Computed values

SnGe [Imm2] was studied in DFT (r2SCAN) (remark: doubtful), where its density of states within about 0.4 eV of the Fermi energy equals 0.094 states/eV per atom.
Within DFT (PBEsol), a film with its surfaces parallel to the (001) planes of thorium mononitride (thickness of about 13 Å, with substitution of the outermost Th by Y) is found to have a mean distance to the closest neighbouring atom of 2.360 Å, a separation of the outermost nuclei along the surface normal of 9.920 Å and a distance from a substituent to the closest unsubstituted atom of the slab of 2.261 Å.
Within DFT (PBEsol), the (10-10) surface of hcp La [P63/mmc] (12.7 Å film) is found to have a surface energy σ of 0.85 J/m2.
Within DFT-LDA, the (010) face of GeSi2N4 [P2_1/m] (4.4-Å-thick slab) is found to have a mean distance to the closest neighbouring atom of 1.695 Å, a z_max − z_min of the slab's atomic positions of 3.631 Å and a minimum distance between any two atoms of 1.610 Å.